| crystal | case | functional | remark | interatomic distance of the Ru-Ti bond (substrate to adsorbate) [Å] |
|---|---|---|---|---|
| clean RuAl(110) slab | surface Ru atom (bonded to 6 Al and 4 Ru, and to 2 I and Ti of the adsorbate; 0.4 Å above the adsorbate-free surface's top heavy atom) beside intact adsorbed TiI4, surface coverage 1.00 nm⁻² | r2SCAN+rVV10 | partly dissociated, with a bond stretched by over 18%; at best metastable, as a reacted form is lower | 3.01 |